DFT results

PBEsol with ACBN0's U's run on Be3CrO6 in P-421m finished: computed energy gap E_g at the ACBN0 level = 2.87 eV